Simulation summary

compound, system, functional, remark, zinc-67 quadrupolar coupling C_Q [MHz]
melt-quenched amorphous InGaZnO4 (quench rate 3 K/ps), "Zn atom (bonded to 4 O and 1 H; to 4 O without the defect; 1.78 Å from the defect) at interstitial H (charge -1; as H on metal; nearest metals Ga at 1.7 Å, Zn at 1.8 Å, Ga at 2.5 Å, In at 2.9 Å and In at 3.2 Å)", HSE06 on r²SCAN geometries, such values missed their lab check; a learned potential made the glass; usually not the lowest form at this charge, 23.2